r2SCAN meta-GGA predicts that Cl migration by the interstitial mechanism in Ti2AlC (P63/mmc) (at the highest saddle for diffusion within the (001) plane, Cl next to 3 Al and 3 Ti and 1 C, host Al displaced off the lattice sites) (remark: rough, from a coarse k-mesh) has a relaxation volume ΔV$_{rel}$ of 10.7 Å3. DD-r2SCAN predicts that C on Si's site next to interstitial Li in α-quartz SiO2 (P3221) (in its lowest form at each charge) (remark: not checked against measurements) has a relaxation volume ΔV$_{rel}$ of the +1 charge state, Fermi energy at the valence band edge of -28.7 Å3, a ΔV$_{rel}$ (q = +1, E$_{F}$ = E$_{C}$) of -8.1 Å3, a strain derivative of the defect formation energy, dE_f/dε, for biaxial tension in the (001) plane, q = +1, E$_{F}$ at the VBM of 108 meV/%, a lowest slope of formation energy vs. tensile strain among defect orientations, uniaxial stress along [100], charge +1, Fermi level at the valence band maximum of 20 meV/% and a max ∂E$_{form}$/∂ε for [100] uniaxial stress, tension positive, maximum taken over orientations, charge state q = +1, ε$_{F}$ = VBM of 60 meV/%. HSE06 hybrid DFT gives Ga on As's site next to interstitial H in zinc-blende GaAs (F-43m) (in its lowest form at each charge) (remark: the spin is unsure) a relaxation volume ΔV$_{rel}$ of the +1 charge state, Fermi energy at the valence band edge of 16.0 Å3, a ΔV$_{rel}$ (q = +1, E$_{F}$ = E$_{C}$) of 34.9 Å3, a lowest (most negative or least positive) strain derivative of the formation energy among defect orientations, (001) biaxial tension, charge state +1, Fermi level at the valence band maximum of -91 meV/%, a (dE_f/dε_∥)_max over orientations, (001) biaxial strain, tension positive, q = +1, E$_{F}$ = E$_{VBM}$ of -67 meV/%, a lowest slope of formation energy vs. tensile strain among defect orientations, uniaxial stress along [110], charge +1, Fermi level at the valence band maximum of -76 meV/% and a max ∂E$_{form}$/∂ε for [110] uniaxial stress, tension positive, maximum taken over orientations, charge state q = +1, ε$_{F}$ = VBM of 11 meV/%. HSE06 hybrid DFT predicts that a complex of a cadmium dopant on a gallium site and a magnesium dopant on a gallium site (Cd$_\text{Ga}$–Mg$_\text{Ga}$) in GaN (lowest formation energy configuration for each q) (remark: the pair may not be bound; not checked against measurements) has a relaxation volume ΔV$_{rel}$ of the -2 charge state, Fermi energy at the valence band edge of 12.1 Å3, a ΔV$_{rel}$ (q = -2, E$_{F}$ = E$_{C}$) of -0.1 Å3, a strain derivative of the defect formation energy, dE_f/dε, for biaxial tension in the (001) plane, q = -2, E$_{F}$ at the VBM of -206 meV/%, a lowest slope of formation energy vs. tensile strain among defect orientations, uniaxial stress along [100], charge -2, Fermi level at the valence band maximum of -71 meV/% and a max ∂E$_{form}$/∂ε for [100] uniaxial stress, tension positive, maximum taken over orientations, charge state q = -2, ε$_{F}$ = VBM of -68 meV/%. HSE06 hybrid DFT predicts that La on Hf's site next to P on Si's site in HfSiO4 (I41/amd) (in its lowest form at each charge) (remark: not checked against measurements) has an Ω$_{rel}$ at q = 0 of 15.9 Å3, a rate of change of formation energy with (001) in-plane biaxial tensile strain at charge 0 of -363 meV/%, a minimum ∂E$_{form}$/∂ε over orientations, uniaxial tension along [100] with lateral relaxation, charge state 0 of -175 meV/% and a strain derivative of the defect formation energy for uniaxial stress along [100] (tensile strain positive), charge state 0, maximum over defect orientations of -170 meV/%. DD-r2SCAN predicts that Li on Be's site next to a vacancy of Be in wurtzite BeO (P63mc) (in its lowest form at each charge) (remark: not checked against measurements) has a relaxation volume ΔV$_{rel}$ of the -1 charge state, Fermi energy at the valence band edge of 7.9 Å3, a ΔV$_{rel}$ (q = -1, E$_{F}$ = E$_{C}$) of -0.3 Å3, a strain derivative of the defect formation energy, dE_f/dε, for biaxial tension in the (001) plane, q = -1, E$_{F}$ at the VBM of -290 meV/%, a lowest slope of formation energy vs. tensile strain among defect orientations, uniaxial stress along [100], charge -1, Fermi level at the valence band maximum of -139 meV/% and a max ∂E$_{form}$/∂ε for [100] uniaxial stress, tension positive, maximum taken over orientations, charge state q = -1, ε$_{F}$ = VBM of -94 meV/%. HSE06 hybrid DFT gives an interstitial antimony atom (Sb$_\text{i}$) in α-quartz GeO$_{2}$ (in the lowest-lying minimum on its diffusion path) (remark: a rival form or path lies close; not checked against measurements) a relaxation volume ΔV$_{rel}$ of the +3 charge state, Fermi energy at the valence band edge of 13.4 Å3 and a ΔV$_{rel}$ (q = +3, E$_{F}$ = E$_{C}$) of 40.4 Å3. r2SCAN meta-GGA gives a complex of a molybdenum dopant on an indium site and a nitrogen dopant on an oxygen site (Mo$_\text{In}$–N$_\text{O}$) in bixbyite In$_{2}$O$_{3}$ (lowest formation energy configuration for each q) (remark: not checked against measurements) a relaxation volume ΔV$_{rel}$ of the +1 charge state, Fermi energy at the valence band edge of -3.4 Å3 and a ΔV$_{rel}$ (q = +1, E$_{F}$ = E$_{C}$) of 2.0 Å3. HSE06 hybrid DFT gives a complex of a sulfur dopant on a carbon site and an interstitial nitrogen atom (S$_\text{C}$–N$_\text{i}$) in 4H-SiC (lowest formation energy configuration for each q) (remark: not checked against measurements) a relaxation volume ΔV$_{rel}$ of the +1 charge state, Fermi energy at the valence band edge of 19.0 Å3, a ΔV$_{rel}$ (q = +1, E$_{F}$ = E$_{C}$) of 19.4 Å3, a strain derivative of the defect formation energy, dE_f/dε, for biaxial tension in the (001) plane, q = +1, E$_{F}$ at the VBM of -700 meV/%, a lowest slope of formation energy vs. tensile strain among defect orientations, uniaxial stress along [100], charge +1, Fermi level at the valence band maximum of -364 meV/% and a max ∂E$_{form}$/∂ε for [100] uniaxial stress, tension positive, maximum taken over orientations, charge state q = +1, ε$_{F}$ = VBM of -120 meV/%. HSE06 hybrid DFT predicts that a complex of a beryllium dopant on a boron site and a carbon dopant on a boron site (Be$_\text{B}$–C$_\text{B}$) in zinc-blende BN (lowest formation energy configuration for each q) (remark: not checked against measurements) has an Ω$_{rel}$ at q = 0 of 1.0 Å3, a biaxial strain coefficient of the defect formation energy ((001) plane, tensile positive), lowest value over all orientations, charge state 0 of -52 meV/%, a maximum dE_f/dε over defect orientations for biaxial tensile strain in the (001) plane, charge state 0 of -34 meV/%, a minimum ∂E$_{form}$/∂ε over orientations, uniaxial tension along [110] with lateral relaxation, charge state 0 of -32 meV/% and a strain derivative of the defect formation energy for uniaxial stress along [110] (tensile strain positive), charge state 0, maximum over defect orientations of -16 meV/%. HSE06 hybrid DFT predicts that a complex of boron on a lattice site and antimony on a lattice site (B$_\text{Ge}$–Sb$_\text{Ge}$) in Ge (lowest formation energy configuration for each q) has an Ω$_{rel}$ at q = 0 of -11.8 Å3, a rate of change of formation energy with (001) in-plane biaxial tensile strain at charge 0 of 69 meV/%, a minimum ∂E$_{form}$/∂ε over orientations, uniaxial tension along [110] with lateral relaxation, charge state 0 of 30 meV/% and a strain derivative of the defect formation energy for uniaxial stress along [110] (tensile strain positive), charge state 0, maximum over defect orientations of 38 meV/%. r2SCAN meta-GGA predicts that chlorine displaced off-center from the yttrium lattice site in orthorhombic YSi (Cmcm, #63) has a defect relaxation volume (192-site supercell) of 7.8 Å3, a distance from the point-defect atom to the closest yttrium atom of 2.72 Å and a Cl defect-atom offset from the site center, Δr of 1.33 Å.